First-principles data

At the r²SCAN level, CsRbH4P2 (Pm) shows a mean distance between the phosphorus site and the 2 closest atoms of 1.427 Å.
At the GGA-PBEsol level, HfTa2N (P4/nmm) (remark: without LO-TO splitting) shows an ω_max(Γ) of 578 1/cm.
At the HSE level, cubic perovskite BaFeO3 shows an average DOS within approximately ±0.2 eV of the Fermi level of 0.089 states/eV per atom, an electron spin polarization in an energy window around E_F of 100 % and a largest on-site spin moment of 3.719 μB.
According to vdW-DF3-opt1, Mg4S2SeTe (Pm) has a heat of formation of -1.31 eV/atom.